Computed values

- triclinic LiAgHgSnS₃Te in #1: HSE06 energy of mixing ΔE_mix (reference states: Ag₂HgSnS₃Te and Li₂HgSnS₃Te, both in space group Cm) -2.640 meV per atom
- rhombohedral Pt₃TeS₄Se in #146: rVV10 density of states within about 0.2 eV of the Fermi energy 0.109 states/eV per atom, isotropic shear modulus μ (Hill approximation) 32.47 GPa, E_Hill 80.62 GPa, C11 170.6 GPa, C12 53.80 GPa, C13 32.39 GPa
- TiMo₂Al₂, thin film exposing the (100) face, ~10 Å thick, indexed on the ordered crystal's axes, outermost Al replaced by Pt: rVV10 electron work function 4.63 eV
- tetragonal Ca₄Sn₂N(001) in #141, 14.3 Å thick: r2SCAN density of states within about 0.2 eV of the Fermi energy 0.683 states/eV per atom
- Ca10N4Se3S in P1: PBEsol effective mass of electrons 0.30 m0
- monoclinic Ca₂ZnNSb in #11: r2SCAN reciprocal of the direction-averaged inverse hole effective mass 0.213 m0, isotropic shear modulus μ (Hill approximation) 35.64 GPa, E_Hill 88.30 GPa, isotropic Poisson ratio (VRH) 0.239, speed of sound (longitudinal, polycrystalline) 4.924 km s⁻¹, polycrystalline transverse sound velocity 2.884 km s⁻¹
- Pd5Ni in R32, (10-10) surface, 6.7 Å film: GAM electron work function 4.52 eV
- LaZn2GaGe in Imm2: WC (remark: doubtful: it includes the strain energy of another functional's geometry) formation energy -0.50 eV per atom
- tetragonal Cu₃AsS₄ in #121, Te-for-Cu substitution (site 1 of 2), substituted fraction x = 1/12: HSE06 (remark: doubtful: it includes the strain energy of another functional's geometry) ΔE_sub 3.30 eV
- Mn2GeS4 in I41/amd: PBEsol unit-cell parameter a 6.919 Å, unit cell dimension c 9.792 Å
- hexagonal FeGa₂Al₆ in #189: SevenNet-l3i5 (machine-learned potential) isotropic shear modulus μ (Hill approximation) 11.68 GPa, E_Hill 33.23 GPa, C11 112.4 GPa, C12 77.38 GPa, C13 68.78 GPa, C33 64.86 GPa
- orthorhombic B₁₀N₈AsP in #21: SG4 cell volume per atom 6.9 Å^3/atom